Q: What does DD-PBE0 on HSE06 geometries give for substitutional magnesium on the gallium site next to substitutional magnesium on the gallium site in zinc-blende GaP [F-43m, No. 216] (charge -1, spin 1/2, about C2v symmetry, nucleus: P with 3 Ga at 2.33 to 2.35 Å and 1 Mg at 2.48 Å, 3.89 Å from the atom with the most spin, mean of 2 alike) (remark: probably depends on the cell's size; the isotropic part lacks core polarization)?
A: The ³¹P Fermi contact hyperfine constant is 33.2 MHz and the ³¹P anisotropic hyperfine coupling constant b (A∥ = a + 2b) is 33.5 MHz.